First-principles data

r2SCAN+rVV10 with HSE06 band edges gives a cubic YMg (111)/trigonal SrZn2P2 (0001) stack (remark: this method failed a lab check: a barrier's change between two metals on one substrate) a barrier height ΦBn of 0.755 eV and a barrier height ΦBp of 0.690 eV. r2SCAN+rVV10 gives bcc Na (111) on an orthorhombic Pd3Te2 (021) substrate a shortest nearest-neighbour distance across the interface of 2.77 Å. r2SCAN gives Y3Ge5 on In2AsP(001) an interfacial energy of -0.384 J/m². r2SCAN+rVV10 gives cubic ZrC (100) on a sillenite Bi12GeO20 (100) substrate a shortest nearest-neighbour distance across the interface of 2.13 Å and an interfacial dipole shift of -0.171 eV. r2SCAN+rVV10 with HSE06 band edges gives the MoSeTe/MgAl2S4 vdW heterojunction (remark: this method failed a lab check: barrier for holes) a valence band lineup (bottom layer measured from the top layer) of -0.972 eV. r2SCAN+rVV10 gives trigonal HfTe2 (0001) on a tetragonal ZnP2 (001) substrate a shortest nearest-neighbour distance across the interface of 2.88 Å and an interfacial dipole shift of 0.0178 eV. r2SCAN gives the K/AlGaAs2 (110) interface an interfacial energy of -0.0596 J/m². r2SCAN+rVV10 gives Pm-3m MgAg(100) on Fm-3m TaN(100) a work of interfacial separation of 1.47 J/m², a shortest nearest-neighbour distance across the interface of 2.36 Å and a contact potential across the interface of 1.14 eV.